CaPb3Ga4O10 (P1) by WC (remark: doubtful: it includes the strain energy of another functional's geometry) -> formation energy -1.75 eV/atom
Y2ZrScP2 (Immm) by DFT-r2SCAN -> formation energy -1.18 eV/atom
Ta2TiMo9 (Immm) by DFT-HSE06 -> formation energy -0.13 eV/atom
SrAu2In (R-3m) by DFT (LDA) -> formation energy -0.57 eV/atom
BaSe2Te (Cc) by PBEsol+SOC (remark: doubtful: it includes the strain energy of another functional's geometry) -> formation energy -0.94 eV/atom
LaAuZn2Ge (I4mm) by DFT-PBEsol -> formation energy -0.60 eV/atom
Rb2YScS4 (P-3m1) by DFT-r2SCAN -> formation energy -2.08 eV/atom
Zn3S2Se (P-4m2) by DFT-r2SCAN -> formation energy -0.94 eV/atom
Ti6O (P-31m) by DFT (LDA) (remark: doubtful: it includes the strain energy of another functional's geometry) -> formation energy -0.95 eV/atom
CaAgGeSi2 (I4mm) by DFT-PBEsol -> formation energy -0.20 eV/atom
ordered Si0.375Ge0.625 (Pmm2) by OFR2 -> formation energy 0.01 eV/atom
Na3In2GaO6 (C2/m) by DFT-PBEsol -> formation energy -1.67 eV/atom
ordered ScSe0.75S0.25 (Pm-3m) by revTPSS -> formation energy -1.75 eV/atom
Ti3NbN4 (Pmm2) by AM05 (remark: doubtful: it includes the strain energy of another functional's geometry) -> formation energy -1.39 eV/atom
Li2YRhO4 (P2/m) by WC (remark: doubtful: it includes the strain energy of another functional's geometry) -> formation energy -2.09 eV/atom
Ba2TaMnO6 (Fm-3m) by r²SCAN+rVV10 (remark: not the ground state) -> formation energy -3.09 eV/atom
W2Ga (I4/mcm) by DFT-r2SCAN -> formation energy 0.25 eV/atom
HfVS2Se2 (C2/m) by DFT-HSE06 (remark: doubtful: it includes the strain energy of another functional's geometry) -> formation energy -1.25 eV/atom
HfWGa4 (F-43m) by DFT-PBEsol -> formation energy 0.03 eV/atom
VMo2NbC4 (Cmmm) by DFT-r2SCAN -> formation energy -0.26 eV/atom
La2AuCu (P4/mmm) by DFT-PBEsol -> formation energy -0.40 eV/atom
MgYSc2O (P4/mmm) by DFT-r2SCAN -> formation energy -1.32 eV/atom
ordered In0.25Ga0.5Al0.25As (R3m) by vdW-DF3-opt1 -> formation energy -0.34 eV/atom
Hf4Sn2Bi5Sb (Fmm2) by DFT-r2SCAN -> formation energy -0.17 eV/atom